Within r2SCAN, BaRaSe2 in Pmmm (3 + 3 superlattice) is found to have a mean distance from Ba to its 6 nearest neighbours of 3.349 Å.

Within HSE06, Ba3Pb2SnS6 in C2 is found to have a mean distance from Ba to its 6 nearest neighbours of 3.158 Å and a mean distance from Pb to its 6 nearest neighbours of 3.057 Å.

ordered Ba0.25Sr0.25Ca0.5I2 in Immm was studied in r2SCAN, where its mean distance from Ba to its 6 nearest neighbours equals 3.414 Å.

BaSr5SSe3Te2 in Cm was studied in r2SCAN, where its mean distance from Ba to its 6 nearest neighbours equals 3.289 Å and its mean distance from Sr to its 6 nearest neighbours equals 3.212 Å.